Formula	Space group	System	Theory	Remark	Result
diamond cubic Si	Fd-3m	Pt on Si's site next to interstitial F, net spin 0 μB at charge +1 and 1 μB at charge 0, in a metastable form at charge +1	DD-r²SCAN	from an extrapolated curve; such barriers missed their lab check, and real ones can be far lower	classical capture barrier from the configuration-coordinate curves (electron capture at charge +1) 0.60 eV
periclase (MgO)	-	N replacing O, M_tot = 1 μ_B at q = +4, M_tot = 0 μ_B at q = +3	HISS	it has rearranged away from the named sites; an unsure charge correction; such barriers missed their lab check, and real ones can be far lower	classical capture barrier from the configuration-coordinate curves (hole capture at charge +3) 0.14 eV; Marcus capture barrier (hole capture at charge +3) 0.14 eV
α-Al2O3	R-3c	In on Al's site, net spin 1 μB at charge -1 and 0 μB at charge -2	r2SCAN	one charge is never the lowest (negative U); such barriers missed their lab check, and real ones can be far lower	classical capture barrier from the configuration-coordinate curves (electron capture at charge -1) 0.11 eV; Marcus capture barrier (electron capture at charge -1) 0.11 eV
zincite (ZnO)	-	As replacing O, net spin moment: 1 μB for charge +2, 2 μB for charge +1, metastable defect configuration for charge +2	DD-r²SCAN	one charge is never the lowest (negative U); a lower electronic state was found; from an extrapolated curve; such barriers missed their lab check, and real ones can be far lower	classical capture barrier from the configuration-coordinate curves (electron capture at charge +2) 1.67 eV